Measurements on AgGaSe2 (I-42d) find a density of 5.84 g/cm³ (chalcopyrite, X-ray) and a = 5.992, c = 10.886 Å (chalcopyrite). When chalcopyrite AgGaSe2 (I-42d) is calculated with r2SCAN, the density is 5.600 g/cm³, the mean distance to the nearest neighbour is 2.480 Å, the lattice constant a is 6.015 Å, the lattice constant c is 11.00 Å and the mean distance from the Ag site to its 4 nearest neighbours is 2.652 Å.
When Ga3AlN3As (P3m1) is calculated with LDA, the density of states within about 0.2 eV of the Fermi level is 0.136 states/eV per atom.